1. La4O4SeS in No. 12: PET-OMAD-S (machine-learned potential) transverse acoustic velocity v_T in polycrystalline form 2.522 km s⁻¹, Debye characteristic temperature from elastic data 310.2 K
2. Mg2TiSnO6 in No. 146: rigid-ion Morse (force field) transverse acoustic velocity v_T in polycrystalline form 3.962 km s⁻¹, Debye characteristic temperature from elastic data 592.2 K
3. K4Li4Te3S in No. 107: PBEsol transverse acoustic velocity v_T in polycrystalline form 2.077 km s⁻¹, Debye characteristic temperature from elastic data 227.7 K
4. ordered Rb0.25K0.75F in No. 221: PET-OMAD-S (machine-learned potential) transverse acoustic velocity v_T in polycrystalline form 2.368 km s⁻¹, Debye characteristic temperature from elastic data 290.9 K